r²SCAN run on SrGa2As2O7 (R32) finished: As 4p orbital occupancy per atom = 1.7, centre of gravity of the occupied As 4p states with respect to the top of the valence band = -3.50 eV, O 2p orbital occupancy per atom = 5.0, centre of gravity of the occupied O 2p states with respect to the top of the valence band = -2.74 eV
r²SCAN+rVV10 run on KSrPmCl6 (P-31c) finished: K 3p orbital occupancy per atom = 6.0, centre of gravity of the occupied K 3p states with respect to the top of the valence band = -10.82 eV, Pm 5d orbital occupancy per atom = 1.6, Cl 3p orbital occupancy per atom = 5.6, centre of gravity of the occupied Cl 3p states with respect to the top of the valence band = -0.92 eV
r²SCAN+rVV10 run on C10H7N3O5Zn (Cc) finished: Zn 3d orbital occupancy per atom = 9.9, centre of gravity of the occupied Zn 3d states with respect to the top of the valence band = -4.02 eV, C 2p orbital occupancy per atom = 2.6, centre of gravity of the occupied C 2p states with respect to the top of the valence band = -4.90 eV, O 2p orbital occupancy per atom = 4.8, centre of gravity of the occupied O 2p states with respect to the top of the valence band = -2.98 eV
r²SCAN run on Mg5CuAg2 (Pbam) finished: Cu 3d orbital occupancy per atom = 9.9, barycentre of the filled part of the Cu 3d band referenced to the Fermi energy = -3.13 eV, Ag 4d orbital occupancy per atom = 9.9, barycentre of the filled part of the Ag 4d band referenced to the Fermi energy = -5.47 eV
r²SCAN run on Sc2ZnIn2 (Amm2) finished: Sc 3d orbital occupancy per atom = 1.9, barycentre of the filled part of the Sc 3d band referenced to the Fermi energy = -1.42 eV, Zn 3d orbital occupancy per atom = 9.9, barycentre of the filled part of the Zn 3d band referenced to the Fermi energy = -7.44 eV, In 5s orbital occupancy per atom = 1.2, barycentre of the filled part of the In 5s band referenced to the Fermi energy = -6.00 eV
r²SCAN+U run on K3VF6 (C2/m) finished: K 3p orbital occupancy per atom = 6.0, centre of gravity of the occupied K 3p states with respect to the top of the valence band = -12.98 eV, V 3d orbital occupancy per atom = 2.9, centre of gravity of the occupied V 3d states with respect to the top of the valence band = -2.38 eV, F 2p orbital occupancy per atom = 5.7, centre of gravity of the occupied F 2p states with respect to the top of the valence band = -4.56 eV
r²SCAN+rVV10 run on AgIn3Sn2Se8 (R3m) finished: Ag 4d orbital occupancy per atom = 9.8, barycentre of the filled part of the Ag 4d band referenced to the Fermi energy = -4.10 eV, In 5s orbital occupancy per atom = 1.0, barycentre of the filled part of the In 5s band referenced to the Fermi energy = -6.70 eV, In 5p orbital occupancy per atom = 1.6, Sn 5s orbital occupancy per atom = 1.6
r²SCAN run on La2InAlO6 (P21/c) finished: La 5d orbital occupancy per atom = 1.1, centre of gravity of the occupied La 5d states with respect to the top of the valence band = -2.22 eV, La 4f orbital occupancy per atom = 0.2, centre of gravity of the occupied La 4f states with respect to the top of the valence band = -1.39 eV, In 5s orbital occupancy per atom = 0.5, centre of gravity of the occupied In 5s states with respect to the top of the valence band = -5.18 eV
r²SCAN run on Tl2Ba4O6(CO3) (Cm) finished: Tl 6s orbital occupancy per atom = 0.9, centre of gravity of the occupied Tl 6s states with respect to the top of the valence band = -4.92 eV, Tl 6p orbital occupancy per atom = 0.8, centre of gravity of the occupied Tl 6p states with respect to the top of the valence band = -2.26 eV, Ba 5p orbital occupancy per atom = 5.9, centre of gravity of the occupied Ba 5p states with respect to the top of the valence band = -11.00 eV
r²SCAN run on Ni2MnAl (P4/mmm) finished: Ni 3d orbital occupancy per atom = 8.8, barycentre of the filled part of the Ni 3d band referenced to the Fermi energy = -2.61 eV, Mn 3d orbital occupancy per atom = 5.6, barycentre of the filled part of the Mn 3d band referenced to the Fermi energy = -3.15 eV, Al 3p orbital occupancy per atom = 2.6, barycentre of the filled part of the Al 3p band referenced to the Fermi energy = -4.29 eV
r²SCAN run on TiRuSn (Pnma) finished: Sn 5p orbital occupancy per atom = 2.8, barycentre of the filled part of the Sn 5p band referenced to the Fermi energy = -3.81 eV
r²SCAN run on MgTa2Pd9 (I4/mmm) finished: Ta 5d orbital occupancy per atom = 3.6, barycentre of the filled part of the Ta 5d band referenced to the Fermi energy = -3.36 eV, Pd 4d orbital occupancy per atom = 9.3, barycentre of the filled part of the Pd 4d band referenced to the Fermi energy = -3.26 eV
r²SCAN run on Sr2InTaO6 (P21/c) finished: In 5s orbital occupancy per atom = 0.5, centre of gravity of the occupied In 5s states with respect to the top of the valence band = -5.13 eV, In 5p orbital occupancy per atom = 0.7, centre of gravity of the occupied In 5p states with respect to the top of the valence band = -3.13 eV, Ta 5d orbital occupancy per atom = 2.4, centre of gravity of the occupied Ta 5d states with respect to the top of the valence band = -3.16 eV
r²SCAN+rVV10 run on NaAgCaBr4 (Imma) finished: Ag 4d orbital occupancy per atom = 9.9, centre of gravity of the occupied Ag 4d states with respect to the top of the valence band = -1.60 eV, Br 4p orbital occupancy per atom = 5.7, centre of gravity of the occupied Br 4p states with respect to the top of the valence band = -1.80 eV
r²SCAN+rVV10 run on C11H13NO2 (C2) finished: N 2p orbital occupancy per atom = 3.5, centre of gravity of the occupied N 2p states with respect to the top of the valence band = -4.12 eV
r²SCAN run on CuSbOSe (Aem2) finished: Cu 3d orbital occupancy per atom = 9.8, centre of gravity of the occupied Cu 3d states with respect to the top of the valence band = -2.10 eV, Sb 5s orbital occupancy per atom = 1.7, centre of gravity of the occupied Sb 5s states with respect to the top of the valence band = -8.06 eV, Sb 5p orbital occupancy per atom = 1.7, centre of gravity of the occupied Sb 5p states with respect to the top of the valence band = -4.95 eV